Formula; Symmetry; Case; Theory; Result
Ge2S2TeSe; -; 2D sheet, biaxially strained in plane by -0.8%; DFT (LDA); "mean nearest-neighbour distance 2.446 Å; vertical height h between the lowest and highest atoms 3.298 Å; shortest Ge–neighbor distance in the first coordination shell 2.343 Å; maximum distance from Ge to its first-shell neighbors 2.722 Å"
Ba2WO5; Pnma; fixed Sr2WO5 cell; DFT-PBE; "mean nearest-neighbour distance 2.077 Å; ⟨d_NN⟩ (Ba site, 10-fold coordination) 2.782 Å"
NaSc2FeO6; R-3; on the lattice of NaLa2FeO6; DFT-r2SCAN; "mean nearest-neighbour distance 1.977 Å; ⟨d_NN⟩ (Sc site, 3-fold coordination) 2.120 Å"
KCo2Hg9; P6/mmm; +2% uniaxial strain along [1-100], other dimensions held; DFT-PBE; "mean nearest-neighbour distance 2.888 Å; shortest Co–neighbor distance in the first coordination shell 2.649 Å; maximum distance from Co to its first-shell neighbors 2.960 Å"
Mg2AsI; R3m; uniaxially strained by +3% along [11-20], zero transverse strain; DFT-PBEsol; "mean nearest-neighbour distance 2.620 Å; shortest I–neighbor distance in the first coordination shell 2.945 Å; maximum distance from I to its first-shell neighbors 3.336 Å"
vacancy-ordered double perovskite caesium hexachlorogermanate; -; fixed Cs2SnCl6 cell; DFT-r2SCAN; "mean nearest-neighbour distance 2.628 Å; ⟨d_NN⟩ (Ge site, 6-fold coordination) 2.318 Å"
MoSTe; -; 2D sheet; DFT-PBE; "mean nearest-neighbour distance 2.535 Å; vertical height h between the lowest and highest atoms 3.482 Å; lattice parameter a 3.317 Å; ⟨d_NN⟩ (Mo site, 3-fold coordination) 2.414 Å"
ordered Hf0.25Zr0.75Si2; C222; fixed HfTi3Si8 cell; DFT-PBE; "mean nearest-neighbour distance 2.563 Å; d_avg (Zr site to first-shell neighbours) 2.834 Å"